SevenNet-0 (machine-learned potential) predicts that tetragonal Mg₂MnCoNi₄N₂ in No. 139 (remark: not the ground state) has a transverse speed of sound in a polycrystal of 1.982 km/s and an elastic Debye temperature of 297.7 K.
PBEsol+DMFT predicts that G-phase MnAl₁₂ has a largest lasting moment of a d shell in the paramagnet of 0.198 μB and a largest instantaneous moment of a d shell of 1.952 μB.
DFT-r2SCAN predicts that the (110) facet of tetragonal Ru₃GeSi₂ in No. 123 (4.2 Å thick film) has a mean distance to the nearest neighbour of 2.459 Å, a distance between the film's outermost nuclei of 2.271 Å and a shortest distance between two atoms of 2.434 Å.
HISS gives the (100) facet of tetragonal VO in No. 129 (7.0 Å thick film) a density of states within about 0.2 eV of the Fermi level of 0.246 states/eV per atom.
DFT-PBEsol gives the (10-10) surface of MgYZn in P-62m (12.9 Å film) a density of states within about 0.2 eV of the Fermi level of 0.971 states/eV per atom.
DFT-r2SCAN predicts that orthorhombic Co₂Pd₃Si₁₀ in No. 71 has a formation energy of -0.27 eV per atom.
DFT-PBEsol gives the (101) facet of tetragonal Pt₃Ga in No. 140 (6.7 Å thick film) (remark: doubtful: the cells may differ in a second way, such as a distortion that only some of them made, so their differences needn't come from the stated change) a work function of 5.29 eV.
DFT-r2SCAN predicts that tetragonal Ru₂CoAl₃ in No. 129 (remark: doubtful: it includes the strain energy of another functional's geometry) has a formation energy of -0.68 eV per atom.
DFT-r2SCAN gives a slab cut parallel to the (100) plane of Ti₂ZnAl₃ (thickness ≈ 8 Å, indices referred to the ordered cell, Sn substituted for the outermost Al) a work function of 4.50 eV.
DFT-r2SCAN gives Ti5NbMo4Co2 in I4/mmm a density of states within about 0.4 eV of the Fermi level of 0.909 states/eV per atom, a spin polarisation near the Fermi level of 4.04 %, a largest spin moment on one atom of 1.277 μB and an energy of mixing from Ti3Mo2Co and Nb3Mo2Co in the P4/mmm structure of -39.48 meV/atom.
HISS gives the (100) facet of tetragonal CoPd₃Ni₄ in No. 139 (3.7 Å thick film) (remark: doubtful: the cells may be in different spin or electronic states, so their differences needn't come from the stated change) a density of states within about 0.2 eV of the Fermi level of 0.215 states/eV per atom, a spin polarisation near the Fermi level of 6.01 % and a largest spin moment on one atom of 1.923 μB.
DFT (LDA) predicts that a neutral Mo vacancy in MoCoGe4 in Pmc21 (24-atom cell) has a density of states within about 0.4 eV of the Fermi level of 0.457 states/eV per atom.
MGGAC predicts that the (10-11) surface of PtAg2 in P-3m1 (6.9 Å film) has a density of states within about 0.2 eV of the Fermi level of 0.435 states/eV per atom.
PBEsol+DMFT predicts that cubic TaMn₂Ge in No. 225 has a largest lasting moment of a d shell in the paramagnet of 0.719 μB, a largest instantaneous moment of a d shell of 2.067 μB and a mass enhancement of the quasiparticles of 1.769.
HSE12 gives a slab cut parallel to the (101̄0) plane of K₂AlF₆ (thickness: approx. 10 Å, indexing: ordered cell) a work function of 8.90 eV.
DFT-HSE06 predicts that the (100) facet of monoclinic Pt₂Pd₄In in No. 12 (8.6 Å thick film) (remark: doubtful: it includes the strain energy of another functional's geometry) has a surface energy of 1.79 J/m².
r²SCAN-L predicts that orthorhombic PtNiCuRu in No. 44 (remark: doubtful: it includes the strain energy of another functional's geometry) has a formation energy of 0.13 eV per atom.
HISS+SOC predicts that the (001) facet of tetragonal Sc₄BBi₂ in No. 139 (7.5 Å thick film) has a density of states within about 0.2 eV of the Fermi level of 0.695 states/eV per atom.
PET-OMat-S (machine-learned potential) predicts that Co5GeSi4 in P4/m has a volume of 11.2 Å³ per atom.
DFT-r2SCAN gives the point defect Cd_Mg in tetragonal MgRh₄Zn₂In in No. 123 (sublattice concentration 1/4) a lattice constant a of 4.351 Å, a lattice constant c of 6.144 Å, a mean distance from the doped site to its 8 nearest neighbours of 2.681 Å and a change in volume per atom of 0.780 %.
DFT (LDA) gives the (112̄0) facet of rhombohedral ordered Mg₀.₂Cd₀.₈Se₀.₄Te₀.₆ in No. 160 (4.5 Å thick film) a calculated smallest direct gap of 2.242 eV.
DFT-HSE06 gives tetragonal Pd₂Te in No. 139 a density of states within about 0.2 eV of the Fermi level of 0.388 states/eV per atom and a mean Fermi velocity of 9.512 10⁵ m/s.
mBEEF predicts that the point defect V_S⁰ (site 2 of 3) in a sheet of ZnPS₃ (30-atom simulation cell) (remark: doubtful) has an electron affinity of 3.83 eV.
DFT-r2SCAN predicts that rhombohedral La₂AsBi in No. 166 has a formation energy of -1.56 eV per atom.